DFT results

r²SCAN + SOC gives holes in CaZn(SO4)2 (C2/m) a Seebeck coefficient α for a doping density of 1e+18/cm³ at 300 K of 653 μV K⁻¹, a Seebeck coefficient α for a doping density of 1e+19/cm³ at 300 K of 455 μV K⁻¹, a Seebeck coefficient α for a doping density of 1e+20/cm³ at 300 K of 263 μV K⁻¹ and a Seebeck coefficient α for a doping density of 1e+21/cm³ at 300 K of 119 μV K⁻¹.
r²SCAN + SOC gives holes in TaP (tantalum monophosphide) (I4_1md) (remark: The undoped crystal's own electrons and holes change the coefficient by 10 μV/K or more up to 10²⁰ per cm³ at 300 K, up to 10²⁰ at 600 K and up to 10²¹ at 900 K, and the second set's often at heavier doping and lower temperature too. Those values, of which some even have their sign reversed, hang on the overlap, and on giving electrons and holes the same relaxation time. r2SCAN can close a real gap. HSE06 gives these bands no gap) a Seebeck coefficient α for a doping density of 1e+18/cm³ at 300 K of -11 μV K⁻¹, a Seebeck coefficient α for a doping density of 1e+19/cm³ at 300 K of -3 μV K⁻¹, a Seebeck coefficient α for a doping density of 1e+20/cm³ at 300 K of 52 μV K⁻¹ and a Seebeck coefficient α for a doping density of 1e+21/cm³ at 300 K of 30 μV K⁻¹.
r²SCAN + SOC gives n-type carriers in Sc3AlO6 (R-3) a Seebeck coefficient α for a doping density of 1e+18/cm³ at 300 K of -662 μV K⁻¹, a Seebeck coefficient α for a doping density of 1e+19/cm³ at 300 K of -464 μV K⁻¹, a Seebeck coefficient α for a doping density of 1e+20/cm³ at 300 K of -274 μV K⁻¹ and a Seebeck coefficient α for a doping density of 1e+21/cm³ at 300 K of -134 μV K⁻¹.
r²SCAN + SOC gives n-type carriers in Sc6MoO12 (R-3) (remark: The electrons are so heavy that they may hop rather than move in bands, which the calculation assumes) a Seebeck coefficient α for a doping density of 1e+18/cm³ at 300 K of -746 μV K⁻¹, a Seebeck coefficient α for a doping density of 1e+19/cm³ at 300 K of -548 μV K⁻¹, a Seebeck coefficient α for a doping density of 1e+20/cm³ at 300 K of -349 μV K⁻¹ and a Seebeck coefficient α for a doping density of 1e+21/cm³ at 300 K of -146 μV K⁻¹.